With r2SCAN, we obtain for a defect pair of a carbon-for-silicon substitution and a nitrogen-for-oxygen substitution (C_Si–N_O) in α-quartz silica (space group P3₂21) (charge state -1) a q_Bader(Si) averaged over 2 atoms 3.2 Å from the defect center of 3.23 e, a Bader partial charge q on one oxygen atom lying 3.3 Å from the defect center of -1.62 e, a Bader partial charge q on one oxygen atom lying 3.4 Å from the defect center of -1.62 e, a Bader partial charge q on one oxygen atom lying 3.5 Å from the defect center of -1.62 e, a Bader partial charge q on one oxygen atom lying 3.6 Å from the defect center of -1.62 e and a Bader partial charge q on one oxygen atom lying 3.8 Å from the defect center of -1.62 e.

With r2SCAN on r2SCAN+rVV10 geometries, we obtain for a surface Si atom (bonded to 3 Si, and to Zr of the adsorbate; 0.2 Å above the adsorbate-free surface's top heavy atom) beside the adsorbed product of the step Si-H* + Zr(NMe2)4 → Si-Zr(NMe2)3* + HNMe2 on (2×1)-reconstructed Si(100) surface with each dimer atom capped by one H (0.85 nm⁻² coverage) (remark: the product may have lower forms) a ground-state Bader charge of Si of -0.22 e and a Si Bader charge (core-hole state, incl. hole charge) of -1.36 e.